compound, symmetry, case, theory, result
IrSbSTe (50% Te), #198, chemically disordered alloy, DFT (r2SCAN), alloy formation energy relative to the end members 51.4 meV atom⁻¹; ΔH_mix/[x(1 − x)] 0.617 eV per shared site; ρ_calc 10.58 g/cc; relative volume deviation from Vegard's law 0.8 %
Ti0.5Zn0.5NiSb, #216, chemically disordered alloy, DFT (r2SCAN), alloy formation energy relative to the end members -60.8 meV atom⁻¹; ΔH_mix/[x(1 − x)] -0.730 eV per shared site; spin magnetisation per atom 0.00 Bohr magnetons per atom; ρ_calc 7.65 g/cc; relative volume deviation from Vegard's law 0.2 %
GaAlSb (75.6% Ga), #216, chemically disordered alloy, r2SCAN+rVV10, alloy formation energy relative to the end members 2.7 meV atom⁻¹; ΔH_mix/[x(1 − x)] 0.029 eV per shared site; ρ_calc 5.25 g/cc; relative volume deviation from Vegard's law 0.1 %
SnTe0.733As0.267, #225, chemically disordered alloy, r2SCAN+rVV10, alloy formation energy relative to the end members 34.1 meV atom⁻¹; ΔH_mix/[x(1 − x)] 0.349 eV per shared site; ρ_calc 6.60 g/cc; relative volume deviation from Vegard's law -0.4 %